Simulation summary

According to DFT-r2SCAN, NaIn2I3 (space group No. 71) has a lowest optical phonon frequency at Γ (imaginary shown as negative) of 12.90 cm⁻¹, a ⟨ε∞⟩ of 5.471 and a static refractive index n(0) averaged over directions of 2.339.
At the mTASK level, BaSrCrTaO6 (space group No. 216) (P = 6 GPa) (remark: not the ground state) shows a theoretical VBM–CBM gap of 2.5 eV.
At the DFT-r2SCAN level, Ag2ScBO4 (space group I-4) shows a theoretical Eg^dir of 1.778 eV.
At the DFT-PBEsol level, NaAgFeBr4 (space group No. 10) shows an E_mix (ref. Ag2FeBr4 and Na2FeBr4, both Cmmm) of 8.321 meV/atom, a Poisson's ratio (Hill) of 0.318, an aggregate compressional wave velocity VP of 2.832 km/s, an aggregate shear-wave velocity VS of 1.462 km/s and a θD from elastic constants of 163.4 K.
According to rigid-ion Morse (force field), ScZnAlO4 (space group R3m) has a lowest optical phonon frequency at Γ (imaginary shown as negative) of 129.9 cm⁻¹.
At the GAM level, VGa (space group No. 63) shows a lowest optical phonon frequency at Γ (imaginary shown as negative) of 50.35 cm⁻¹.
According to r2SCAN+D3(BJ), In2SnSi3O11 (space group P1) has an enthalpy of formation of -2.3 eV/atom.
At the PBEsol+SOC level, VH4O2BrCl (space group No. 8) (remark: not the ground state) shows a magnetic moment per atom of 0.3 μB per atom.
According to DFT-HSE06, CsRbTe (space group No. 216) has a bulk elastic modulus of 11 GPa.
According to SevenNet-l3i5 (machine-learned potential), Hf2Ti3Rh (space group No. 166) has an enthalpy of formation of -0.4 eV/atom.
According to DFT-r2SCAN, Ag4SiGeO6 (space group Cm) has a mean first-shell distance ⟨R⟩ for the O site of 1.987 angstrom.
According to HLE17, MnFe2Ga (space group No. 225) (in the unit cell of MnFe2Si) has a magnetic moment per atom of 1.8 μB per atom.